DFT results

Within r2SCAN meta-GGA, ZrMnOs (space group Imma, no. 74) is found to have a magnetic moment of 0.00 μB/atom.

Ni5Al3 (space group Cmmm, no. 65) was studied in r2SCAN meta-GGA, where its magnetic moment equals 0.00 μB/atom.

Sc2Pt5Al (space group Pbam, no. 55) was studied in r2SCAN meta-GGA, where its magnetic moment equals 0.00 μB/atom.

GdV2O4 (space group I4_1/amd, no. 141) was studied in r2SCAN meta-GGA, where its magnetic moment equals 0.00 μB/atom.

Within r²SCAN+rVV10, SbAsTeSe2 (space group R3m, no. 160) is found to have a magnetic moment of 0.00 μB/atom.

La4TaN5 (space group I4) was studied in r2SCAN meta-GGA, where its magnetic moment equals 0.00 μB/atom.

RbGeICl2 (space group Cm, no. 8) was studied in r²SCAN+rVV10, where its magnetic moment equals 0.00 μB/atom.

Within r²SCAN+U, Mg2MnWO6 (space group R3, no. 146) is found to have a magnetic moment of 0.00 μB/atom.

CoZn3 (space group P6_3/mmc, no. 194) was studied in r2SCAN meta-GGA, where its magnetic moment equals 0.00 μB/atom.

Rb2HgSnS4 (space group C2, no. 5) was studied in r²SCAN+rVV10, where its magnetic moment equals 0.00 μB/atom.

FeGa (space group Pmna, no. 53) was studied in r2SCAN meta-GGA, where its magnetic moment equals 0.00 μB/atom.

AgMgF3 (space group R-3c) was studied in r2SCAN meta-GGA, where its magnetic moment equals 0.00 μB/atom.